First-principles data

Te2TiO6 (space group P21/c) was studied in GGA-PBEsol, where its mean distance from Ti to its 6 nearest neighbours equals 1.956 Å.
Within GGA-PBEsol, Ta2TiC3 (space group Immm) is found to have a mean distance from Ti to its 6 nearest neighbours of 2.188 Å.